First-principles data

* low-density non-crystalline InGaZnO4 (mass density 5.24 g/cm³), O atom (bonded to 2 In and 1 Ga; 2.86 Å from the defect) at an O vacancy holding one H (charge +1; as H on metal; the missing O was bonded to 2 In and 1 Ga; nearest metals In at 2.0 Å, Ga at 2.0 Å, In at 2.1 Å, Ga at 3.0 Å and In at 3.5 Å): r2SCAN meta-GGA (remark: such values missed their lab check; a learned potential made the glass) electric quadrupole coupling constant C_Q of the O-17 nucleus 3.27 MHz, EFG asymmetry parameter η 0.09